First-principles data

Compound	Space group	Method	Volume [Å³/atom]
triclinic La2YB3N6	P-1, No. 2	r2SCAN+rVV10	12
hexagonal palladium boride PdB3	P63/mmc, No. 194	r²SCAN	8